Computed values

When ordered Cs1.5Li0.5USe3 in C2/m, no. 12 is calculated with r2SCAN+rVV10, the avg. Bader charge (Cs) is 0.77 e, the avg. Bader charge (Li) is 0.92 e, the avg. Bader charge (U) is 1.98 e and the avg. Bader charge (Se) is -1.20 e.

When La4PdZn in F-43m, no. 216 is calculated with DFT (r2SCAN), the avg. Bader charge (La) is 0.74 e, the avg. Bader charge (Pd) is -1.85 e and the avg. Bader charge (Zn) is -1.11 e.